First-principles data

| Compound | Space group | Functional | Remark | Result |
|---|---|---|---|---|
| Cr$_3$Se$_8$ | R-3, rhombohedral | r²SCAN with spin-orbit coupling in second variation | - | orbital moment of the most magnetic atom in r2SCAN -0.010 μB |
| OsPr$_3$Si(131) surface | Fmmm, orthorhombic | r²SCAN | - | surface energy 0.88 J/m² |
| LaNi2H6 | P6/mmm | r²SCAN | - | formation energy -0.46 eV per atom |
| Ag$_2$SrGeS$_4$ | Ama2, orthorhombic | r²SCAN | - | bulk modulus 45 GPa |
| AgBa$_2$O$_3$ | Immm, orthorhombic | r²SCAN | - | net magnetic moment 0.00 μB per atom |
| Zn$_2$GeS$_4$ | I-42m, tetragonal | r²SCAN | - | volume 21.2 Å³ per atom |
| ZrKS$_2$ | R-3m, rhombohedral | r²SCAN+rVV10 | - | formation energy -1.78 eV per atom |
| GaCoFe$_3$ | Cm, monoclinic | r²SCAN | - | shear modulus 79 GPa; Young's modulus 203 GPa |
| YPt2In | P63/mmc | r²SCAN+rVV10 | - | formation energy -1.06 eV per atom |
| SnZnAsP(110) surface | Cc, monoclinic | r²SCAN+rVV10 | may be polar | surface energy 0.99 J/m² |
| InAsO3 | R3m | HSE06 | - | calculated least direct gap 4.97 eV |
| BaO$_3$ | Aea2, orthorhombic | r²SCAN | - | formation energy -1.47 eV per atom |
| MoZr$_4$C$_5$ | R-3m, rhombohedral | r²SCAN | - | net magnetic moment 0.00 μB per atom |
| BaTl$_2$Te$_2$ | P-3m1, trigonal | derived from the RPA on the volume (on r²SCAN's orbitals) | - | density by the RPA 6.596 g/cm³ |
| TlSeS(111) surface | C2, monoclinic | r²SCAN+rVV10 | may be polar | surface energy 0.32 J/m² |
| Ag2ZrTeO6 | R-3 | HSE06 | - | calculated least direct gap 3.58 eV |
| CdMn2I6 | P-31m | r²SCAN+U+rVV10 | - | density 5.24 g/cm³; energy above competing phases 2 meV/atom |
| Ir$_3$Zr$_2$Si$_5$ | Ibam, orthorhombic | r²SCAN | - | density 9.52 g/cm³; energy above competing phases 3 meV/atom; cohesive energy 6.50 eV/atom; states at Fermi level 0.23 per eV per atom |
| chalcopyrite SnMgP$_2$ | - | r²SCAN | - | calculated least direct gap 1.76 eV |
| AlNi$_6$Ge(111) surface | P4/mmm, tetragonal | r²SCAN | - | work function 4.59 eV |
| MgNi2P | Pnma | r²SCAN | - | net magnetic moment 0.00 μB per atom |
| Rb2MnF5 | P4/mmm | r²SCAN+U | - | bulk modulus 25 GPa |
| TcCu$_2$I$_6$ | P2$_1$/c, monoclinic | r²SCAN | - | volume 35.9 Å³ per atom |
| Cd$_3$Mg$_2$TeS$_4$ | P1, triclinic | r²SCAN | - | volume 26.0 Å³ per atom |